{"formula": "amorphous SiO₂ surface carrying 4.1 × 10¹⁴ OH/cm²", "case": "band of the antisymmetric Si-O stretch of O bonded to two Si (one mode per cell) at the reacting site before the step O-H* + O-SiMe2(NMe2)* → (O)2SiMe2* + HNMe2 (earlier: SiMe2(NMe2)2 binds at O-H and loses NMe2 as HNMe2), cell area 1.5 nm²", "xc": "r2SCAN+rVV10", "remark": "one small patch, and a learned potential made the glass", "average interatomic distance in the bonds that stretch [Å]": 1.635, "longitudinal interatomic force constant (Cartesian IFC) of the bond [eV/Å²]": 23.4, "portion of the band attributable to the stated motion [%]": 68}
{"formula": "a-InGaO (In:Ga = 1:5)", "case": "H atom (neighbours Ga at 1.54 Å (which has 3 O), Ga at 1.93 Å (4 O); nearest O at 2.29 and 2.46 Å) at an O vacancy holding one H (charge -1; as H on metal; the missing O was bonded to 3 Ga; nearest metals Ga at 1.7 Å, Ga at 1.8 Å, Ga at 2.2 Å, In at 3.2 Å and Ga at 3.4 Å)", "xc": "r2SCAN", "remark": "such values missed their lab check, which had only other elements; a learned potential made the glass; metals trap two of the electrons, and in HSE06 such forms are almost never as stable as charge +1", "C_Q (e²qQ/h) of ²H [MHz]": 0.101, "electric field gradient asymmetry parameter": 0.16}
{"formula": "the reaction Cu(P(CH3)3)(Cp)* → Cu(cyclo[CCHCHCHCH])(P(CH3)3)* + H* on Al-terminated θ-CuAl2(001) precovered with 6.0 C2H5 per nm²", "case": "1.83 nm² cell", "xc": "rev-vdW-DF2", "remark": "this method missed its lab check on clean surfaces' barriers; the barrier may be too high, as the path starts above the reactants' lowest state; the surface itself rearranges; the layer rearranges into a higher form than its reference, and a lower one may exist; the search may have missed a lower arrangement of the layer", "apparent activation energy relative to the gas-phase reactant [eV]": 2.41}
{"formula": "a-InGaO (In:Ga = 1:1)", "case": "Ga atom (bonded to 4 O; 2.77 Å from the defect) at an O vacancy with one H 2.1 Å away (charge -1; as H on metal; the missing O was bonded to 3 Ga; the metals nearest to the vacant site are Ga at 1.7 Å, In at 1.7 Å, Ga at 2.7 Å, Ga at 3.3 Å and Ga at 3.4 Å)", "xc": "r2SCAN", "remark": "not checked against measurements; a learned potential made the glass; metals trap two of the electrons, and in HSE06 such forms are almost never as stable as charge +1; includes a lasting rearrangement of the glass; without the cell's charged background, about 0.2 eV higher per unit of positive charge; with the core hole its sign may differ", "initial-state Ga 1s binding energy relative to the average for gallium in the defect-free film [eV]": 0.21, "Ga 1s binding energy shift without final-state effects, relative to the same atom in the absence of the defect [eV]": -0.10}
{"formula": "polar orthorhombic (Pca21) ZrO2 with Ca on 6.25% of the cation sites and Mo on 6.25% of the cation sites", "case": "stress-free, one quasi-random Zr28Ca2Mo2O64 cell, uniform polarization reversal through the tetragonal structure", "xc": "PBEsol", "remark": "not checked against measurements; probably an upper bound", "switching barrier Eb [meV per formula unit]": 20.3}
{"formula": "vitreous TiO₂", "case": "one triplet O2 molecule, deepest energy well in a single cell, centered 2.49 Å from the closest atom of the undisturbed matrix, with a closest O–O contact of 2.69 Å", "xc": "PBE0-D3(BJ) on r2SCAN+rVV10 geometries", "remark": "not checked against measurements; a learned potential made the glass; the search can miss sites where the gas takes an electron or reacts", "binding energy of the dissolved species in the host (free gas as zero, negative if bound) [eV]": 0.21}
{"formula": "exchange reaction Mo(CH₃)F₅(g) + Al(CH₃)₃(g) → Mo(CH₃)₂F₄(g) + Al(CH₃)₂F(g)", "xc": "ωB97X-D3(BJ) (ωB97X-V for some structures)", "entropy change from separated reactants to the transition state on the singlet potential energy surface at 298 K and 1 bar [J/(mol K)]": -193.9, "zero-point energy of the singlet transition state relative to the separated reactants [kJ/mol]": 5.6}
{"formula": "a-GaZnO (Ga:Zn = 2:1)", "case": "O atom (bonded to 2 Ga and 1 Zn; 3.79 Å from the defect) at an O vacancy (charge 0; the missing O was bonded to 2 Ga and 1 Zn; nearest metals Ga at 1.4 Å, Zn at 1.7 Å, Ga at 1.8 Å, Zn at 3.3 Å and Ga at 3.5 Å)", "xc": "LAK on r2SCAN geometries", "remark": "such values missed their lab check; a learned potential made the glass", "¹⁷O quadrupole coupling constant (C_Q) [MHz]": 4.88}
{"formula": "Cu(100) clean surface", "case": "reaction N2H4 → NHNH2* + H* (dissociative adsorption), 1.01 nm² surface cell", "xc": "r2SCAN+rVV10", "remark": "this method missed its lab check on barriers", "barrier height referenced to the adsorbed state [eV]": 1.05, "relative energy of the transition state (zero = separated reactants) [eV]": -0.17, "reverse activation barrier Ea(rev) [eV]": 1.09}
{"formula": "a-InZnO (In:Zn = 1:3)", "case": "O atom (neighbours Zn at 1.90 Å (which has 4 O), Zn at 2.01 Å (4 O), Zn at 2.02 Å (4 O), In at 2.08 Å (5 O); 2.39 Å from the defect) at an O vacancy (charge +2; the missing O was bonded to 2 In and 2 Zn; nearest metals Zn at 2.1 Å, Zn at 2.5 Å, In at 2.5 Å, Zn at 2.9 Å and In at 2.9 Å)", "xc": "r2SCAN", "remark": "not checked against measurements; a learned potential made the glass; includes a lasting rearrangement of the glass; without the cell's charged background, about 0.2 eV higher per unit of positive charge; with the core hole its sign may differ", "initial-state O 1s binding energy relative to the average for oxygen in the defect-free film [eV]": 0.43, "O 1s binding energy shift without final-state effects, relative to the same atom in the absence of the defect [eV]": 0.42}
{"formula": "ZrHfO₄", "sg": "#7", "case": "carbon incorporated on the oxygen sublattice, O position, neighbour shell 2 Hf + 2 Zr averaging 2.19 Å, spin moment 0 μB at q = +4, 1 μB at q = +3, metastable at q = +4", "xc": "DD-r2SCAN", "remark": "it has rearranged away from the named sites; the host also self-traps holes; such values missed their lab check", "PL band width W(0 K) for hole capture by the +3 state [eV]": 0.59}
{"formula": "HfO₂", "sg": "#29", "case": "nitrogen incorporated on the oxygen sublattice, 3-fold Hf-coordinated O site, mean distance 2.10 Å, total magnetic moment 1 μB for q = +2 and 0 μB for q = +1, metastable configuration for q = +2", "xc": "HISS", "remark": "such values missed their lab check", "lattice relaxation energy in charge state +2, starting from the relaxed structure of charge state +1 [eV]": 1.49, "Huang–Rhys factor S for relaxation in charge state +2 from the geometry of charge state +1": 42, "accepting-mode phonon energy ħΩ for charge state +2, along the +2/+1 configuration coordinate [meV]": 31, "lattice relaxation energy in charge state +1, starting from the relaxed structure of charge state +2 [eV]": 1.54, "Huang–Rhys factor S for relaxation in charge state +1 from the geometry of charge state +2": 41, "accepting-mode phonon energy ħΩ for charge state +1, along the +2/+1 configuration coordinate [meV]": 33}